DFT results

## oxygen vacancy near the Al2O3/Ge(001) interface, depth 0.4 Å in a-Al2O3 from interface 1, top Ge(001) face/Al2O3, site bound to 2 Ge and 1 Al
r2SCAN results
remark: one site in one model; shallow levels aren't counted
stable charge across the gap of Ge: 0.00 e

## oxygen vacancy near the GeO2/Ge(001) interface, a-GeO2 side, 2.7 Å from interface 1, site with 2 Ge nearest neighbors
HSE06 results
remark: one site in one model; shallow levels aren't counted
stable charge across the gap of Ge: 0.00 e

## interstitial H near the interface of pseudomorphic Ge on Si(001), 0.0 Å into the Si from interface 1, bonded to 1 Ge + 1 Si at charge +1, bonded to 1 Si at charge -1
TASK results
remark: one site in one model; shallow levels aren't counted
stable charge across the gap of Ge: -1 e

## H_i in the interfacial region of HfO2 on Ge(001), 0.2 Å into the Ge from interface 1, the upper (001) face of Ge against HfO2, bonded to 1 O at charge +1, bonded to 1 O at charge -1
HSE06 results
remark: one site in one model; shallow levels aren't counted; includes a wider rearrangement of the stack
stable charge across the gap of Ge: 1 e